DFT results

Calculations on an O atom (bonded to 1 Ga and 2 Zn; to 1 Ga and 3 Zn without the defect; 1.70 Å from the defect) at interstitial H (charge +1; as a hydroxyl; nearest metals Zn at 2.5 Å, In at 2.6 Å, Ga at 2.9 Å, Zn at 2.9 Å and Zn at 3.1 Å) in amorphous InGaZnO4 cooled from the melt at 3 K/ps with HSE06 on r2SCAN geometries (remark: such values missed their lab check; a learned potential made the glass; includes a lasting rearrangement of the glass) yield a ¹⁷O C_Q of 3.18 MHz.